{"compound": "InCl3 on O-precovered Ru(0001) (quarter monolayer, hcp hollows, 2×2 periodicity)", "system": "molecularly adsorbed at 0.99 per nm²", "method": "r2SCAN+rVV10", "remark": "partly dissociated, with a bond stretched by over 18%; at best metastable, as a reacted form is lower in r2SCAN+rVV10", "net Bader charge on the adsorbate [e]": -0.42, "work function change on adsorption [eV]": 0.75}
{"compound": "H2O adsorbed on Si(110), with one H on each top Si atom", "system": "coverage 0.80 per nm², intact", "method": "r2SCAN+rVV10", "net Bader charge on the adsorbate [e]": -0.01, "vacuum level shift on adsorption [eV]": -0.03}